| Crystal | Symmetry | Theory | Remark | Result |
|---|---|---|---|---|
| gamma-SeO2 | Pmc21 | r2SCAN and r2SCAN+rVV10 | signs depend on the cell's orientation | ionic Pockels coefficient r51 8.15 pm/V; ionic Pockels coefficient r33 6.20 pm/V; ionic Pockels coefficient r13 2.09 pm/V; ionic Pockels coefficient r42 1.94 pm/V; ionic Pockels coefficient r23 -0.77 pm/V |
| YTa(PO4)2(SO4) | Cc | r²SCAN | signs depend on the cell's orientation | ionic Pockels coefficient r11 -2.24 pm/V; ionic Pockels coefficient r33 0.91 pm/V; ionic Pockels coefficient r21 0.61 pm/V; ionic Pockels coefficient r23 -1.05 pm/V; ionic Pockels coefficient r42 -0.70 pm/V; ionic Pockels coefficient r13 0.01 pm/V |
| Ag₃NbSe₂S₂ | Cmm2 | r2SCAN and r2SCAN+rVV10 | signs depend on the cell's orientation | ionic Pockels coefficient r33 -0.16 pm/V; ionic Pockels coefficient r51 0.07 pm/V; ionic Pockels coefficient r23 -0.02 pm/V; ionic Pockels coefficient r13 0.35 pm/V; ionic Pockels coefficient r42 -0.20 pm/V |
| Zn₂TeSe | I4̄2d | r2SCAN and r2SCAN+rVV10 | signs depend on the cell's orientation | ionic Pockels coefficient r63 0.15 pm/V; ionic Pockels coefficient r41 0.16 pm/V |
| indium sulphide (In₂S₃) | Imm2 | r2SCAN and r2SCAN+rVV10 | signs depend on the cell's orientation | ionic Pockels coefficient r51 12.8 pm/V; ionic Pockels coefficient r13 0.41 pm/V; ionic Pockels coefficient r23 -0.64 pm/V; ionic Pockels coefficient r42 -0.45 pm/V; ionic Pockels coefficient r33 -0.61 pm/V |
| CdSiN2 | I-42d | r²SCAN | signs depend on the cell's orientation | ionic Pockels coefficient r63 0.11 pm/V; ionic Pockels coefficient r41 0.30 pm/V |
| MgGeF4 | C2 | r2SCAN and r2SCAN+rVV10 | signs depend on the cell's orientation | ionic Pockels coefficient r61 1.21 pm/V; ionic Pockels coefficient r41 -1.13 pm/V; ionic Pockels coefficient r43 -1.05 pm/V; ionic Pockels coefficient r52 -0.73 pm/V; ionic Pockels coefficient r22 0.00 pm/V; ionic Pockels coefficient r12 0.17 pm/V |
| BaGeSi3O9 | P-6c2 | r²SCAN | signs depend on the cell's orientation | ionic Pockels coefficient r22 -0.87 pm/V |
| Hf₂ZrPt₄Sb₄ | I4̄2m | r²SCAN | signs depend on the cell's orientation | ionic Pockels coefficient r41 -0.62 pm/V; ionic Pockels coefficient r63 -0.59 pm/V |
| Ho₃CuSiS₇ | P6₃ | r²SCAN | signs depend on the cell's orientation | ionic Pockels coefficient r33 -0.77 pm/V; ionic Pockels coefficient r13 0.92 pm/V; ionic Pockels coefficient r51 0.10 pm/V; ionic Pockels coefficient r41 -0.02 pm/V |
| CdSiAsP | Cc | r²SCAN | signs depend on the cell's orientation | ionic Pockels coefficient r13 0.08 pm/V; ionic Pockels coefficient r23 -0.06 pm/V; ionic Pockels coefficient r51 -0.08 pm/V; ionic Pockels coefficient r42 0.09 pm/V; ionic Pockels coefficient r11 -0.08 pm/V; ionic Pockels coefficient r31 0.02 pm/V |
| AgGaS2 | Pna21 | r²SCAN | signs depend on the cell's orientation | ionic Pockels coefficient r33 1.29 pm/V; ionic Pockels coefficient r13 -0.90 pm/V; ionic Pockels coefficient r23 -0.91 pm/V; ionic Pockels coefficient r51 -0.80 pm/V; ionic Pockels coefficient r42 -0.71 pm/V |